Computed values

triclinic PdO2F5 in P1, #1 was studied in r2SCAN+D3(BJ), where its theoretical band gap Eg equals 0.00 eV.
cubic Cs2ScAgH6 in Fm-3m, #225 was studied in DD-r2SCANH, where its theoretical band gap Eg equals 4.01 eV.
Within LDA, Rb2PbSn2Se4 in C2/m is found to have a theoretical band gap Eg of 0.59 eV.
Within N12, tetragonal Ta5W4Ni in P4/mmm, #123 is found to have a theoretical band gap Eg of 0.00 eV.
orthorhombic ordered In0.75Al0.25P0.5Sb0.5 in Amm2, #38 (-1% axial strain in the [100] direction) was studied in PBE0, where its theoretical band gap Eg equals 1.34 eV.
orthorhombic RhSn2 in Pnma, #62 (strained +5.4% in shear between [001] and [100]) was studied in r2SCAN, where its theoretical band gap Eg equals 0.00 eV. When unstrained RhSn2 (C16, I4/mcm) is measured, the band gap is 0 eV (a metal, no gap).
trigonal MgSn2O3 in P3m1, #156 (fixed MgZn2O3 cell) was studied in HSE06 (remark: doubtful: a control may not isolate what it is meant to, or may not be quite as described), where its theoretical band gap Eg equals 0.00 eV.
orthorhombic SnBr2 in Pnma, #62 (-1.5% axial strain in the [001] direction) was studied in rSCAN, where its theoretical band gap Eg equals 2.70 eV. In the lab, unstrained SnBr2 (Pnma) shows a band gap of 3.4 eV.
monoclinic OsSe2Br12 in C2/m, #12 was studied in HSE12s, where its theoretical band gap Eg equals 1.47 eV.
Within HSE06, cubic Cs2LiSbCl6 in Fm-3m, #225 is found to have a theoretical band gap Eg of 3.79 eV.
orthorhombic Co2Pt in Cmcm, #63 was studied in PBEsol, where its theoretical band gap Eg equals 0.00 eV.
Within HSE06, monoclinic SnTaPt2Se8 in P2/m, #10 is found to have a theoretical band gap Eg of 0.00 eV.
Within r2SCAN, IrPt2PdSi4 in Pm is found to have a theoretical band gap Eg of 0.00 eV.
Within HSE06, orthorhombic Mg4La2PtAg in Amm2, #38 is found to have a theoretical band gap Eg of 0.00 eV.
triclinic C6H10Cl4N4Pd in P-1, #2 was studied in HSE06+D3, where its theoretical band gap Eg equals 3.55 eV.
Within PBEsol, Hf4Fe3Zn in P4/mmm is found to have a theoretical band gap Eg of 0.00 eV.
Within GW (G0W0 from r2SCAN), AuInSnTe4 in I-4 is found to have a theoretical band gap Eg of 0.91 eV.
Within BEEF-vdW, trigonal ordered W0.5Mo0.5S1.25Te0.75 in P3m1, #156 (-2.4% strain along the [11-20] axis, no transverse cell relaxation) is found to have a theoretical band gap Eg of 0.27 eV.
Within r2SCAN, tetragonal AuLi8 in I4/mmm, #139 (fixed AuAg8 cell) is found to have a theoretical band gap Eg of 0.00 eV.
Within HSE06+D3, rhombohedral Sb2Se2Te in R-3m, #166 (-2% axial strain in the [11-20] direction) is found to have a theoretical band gap Eg of 0.80 eV.
orthorhombic V4CuNi3 in Fmm2, #42 (+1.5% biaxial strain parallel to (001)) was studied in r2SCAN, where its theoretical band gap Eg equals 0.00 eV.
Within HSE12s+SOC, cubic ordered Hf0.5Zr0.5Co2 in F-43m, #216 is found to have a theoretical band gap Eg of 0.00 eV.
Within HSEsol, tetragonal AgCuTeO4 in I-4, #82 is found to have a theoretical band gap Eg of 0.00 eV.
orthorhombic InWN3 in Pmc21, #26 was studied in RS-DDH, where its theoretical band gap Eg equals 1.43 eV.
Within PBEsol+DMFT, marcasite-type RuN2 is found to have a theoretical band gap Eg of 0.00 eV.
Within r2SCAN, orthorhombic Ti4MoGeSi2 in Cmcm, #63 is found to have a theoretical band gap Eg of 0.00 eV.
Sc2Ni2Ge3 in Cmcm was studied in PBEsol, where its theoretical band gap Eg equals 0.00 eV.
Within AM05, AuAg2InSn4 in P-3m1 is found to have a theoretical band gap Eg of 0.00 eV.
Within optB88-vdW, orthorhombic Cu2HgSiO4 in Pmn21, #31 (-0.75% axial strain in the [010] direction) is found to have a theoretical band gap Eg of 0.00 eV.
Within HSE06+D3(BJ), triclinic C6H2B2Cl2Se4 in P-1, #2 (-2% biaxial strain parallel to (001)) is found to have a theoretical band gap Eg of 3.81 eV.
hexagonal ordered Ti2CTe0.5Se0.5 in P-6m2, #187 was studied in HSE06, where its theoretical band gap Eg equals 0.00 eV.
tetragonal ordered PbZnSe0.5Te1.5 in P-4m2, #115 (at p = 1.5 GPa) was studied in LDA, where its theoretical band gap Eg equals 0.00 eV.